Computed values

ωB97M-V/C-PCM//B3LYP-D4 predicts that the aqueous cleavage of the Si-Si bond of SiH(OSiH3)(SiH3)-SiH3 (a cluster model of silicon's native oxide) by F⁻ (extra explicit waters: 3, etchant: 1 M, mechanism: associative, path: alternative to the lowest found) (remark: this method missed its lab check; rough, as a constrained structure stands in for a saddle) has an overall free-energy barrier ΔG‡ (25 °C, largest climb from the reactants or any earlier minimum) of 60.9 kJ mol⁻¹.
ωB97M-V/SMD//B3LYP-D4 gives the aqueous cleavage of the Sn-O bond of Sn(OH)3-OGa(OH)2(H2O) (a cluster model of an oxide of In, Ga, Zn or Sn, such as IGZO or ITO) by HCl (explicit solvation by 3 further H2O, 1 mol/L etchant with its constituents already together, a pathway other than the lowest identified, initiated by coordination of the new group to the metal) (remark: this method missed its lab check; the metal has fewer neighbors than in many solids, so may react far more easily than its film; the metal may hold too few waters; ωB97M-V's barriers on metals are below measured ones; forms with a further bridge, which can be much lower, were left out) an overall free-energy barrier ΔG‡ (25 °C, largest climb from the reactants or any earlier minimum) of 51.8 kJ mol⁻¹.
ωB97M-V/SMD//B3LYP-D4 gives the aqueous cleavage of the Ti-O bond of Ti(OH)3-OTi(OH)3 (a cluster model of TiO2) by H3PO4 (3 further explicit waters, etchant at 1 mol/L, a path on which the metal first binds the new group) (remark: this method missed its lab check; rough, as its top isn't a saddle; B3LYP-D4 and ωB97M-V disagree, so the saddle may be misplaced; the metal has fewer neighbors than in many solids, so may react far more easily than its film; the metal may hold too few waters; ωB97M-V's barriers on metals are below measured ones; forms with a further bridge, which can be much lower, were left out) an overall free-energy barrier ΔG‡ (25 °C, largest climb from the reactants or any earlier minimum) of 51.4 kJ mol⁻¹ and a log10 of the reaction rate per bond in 1/s from the Eyring equation at 25 °C with 1 M etchant of 3.8.
LC-ωPBE-D3(BJ)/SMD//B3LYP-D4 gives the reaction in water in which HF, acting with HCl, cleaves the Si–Ge bond of a SiH2(GeH3)-GeH3 cluster used to model SiGe (3 additional explicit water molecules, 1 M preassociated etchant, direct pathway without adduct formation) (remark: this method missed its lab check; ωB97M-V's barriers for Ge and SiGe are far above those from measured etch rates) an overall free-energy barrier ΔG‡ (25 °C, largest climb from the reactants or any earlier minimum) of 130.1 kJ mol⁻¹ and a common logarithm of the transition-state theory (TST) rate per bond per second with 1 molar pre-associated etchant at 25 °C of -10.0.